DFT results

crystal & system & theory & mean Hf–O anchoring bond length, pre-kick [Å] & mean Hf–S anchoring bond length, pre-kick [Å] & mean S–Hf anchoring bond length, pre-kick [Å] & d(Hf-S) within the group, prior to the kick [Å] & net Bader charge on the group before the kick [e] & q_Bader of the kicked Hf (before the kick) [e] \\
\hline
S-substituted reconstructed clean monoclinic HfO2(001), with 11.4 S per nm² on O sites & recoil ejection of HfS from the surface, collective outward-normal kick to HfS including bridging ligands, 2 Hf-O, 4 Hf-S and 2 S-Hf surface bonds, Hf 1.36 Å below the highest atom, 1.06 nm² cell, 0 K & DFT-r2SCAN & 2.12 & 2.65 & 2.59 & 2.48 & 1.23 & 2.30 \\